DFT results

We ran r2SCAN+rVV10 on NO/graphene (one molecule, free-standing sheet, one C6 ring missing, 6 rim C replaced by O) (remark: r2SCAN+rVV10 missed its lab check on the few such cases measured; only a gas that has settled in a well meets a barrier) and found that its saddle-point energy for passage through the sheet, referenced to the gas phase is -0.052 eV.
When one CO molecule on suspended monolayer h-BN containing an 16-atom pore of four rings fused as in pyrene, edged by 10 atoms each terminated with one H (the two faces of the relaxed defect are inequivalent, one labelled upper) is calculated with rev-vdW-DF2 on r2SCAN+rVV10 geometries (remark: r2SCAN+rVV10 missed its lab check on the few such cases measured; partly strain, at r2SCAN+rVV10's lattice constant; only a gas that has settled in a well meets a barrier), the saddle-point energy for passage through the sheet, referenced to the gas phase is -0.134 eV.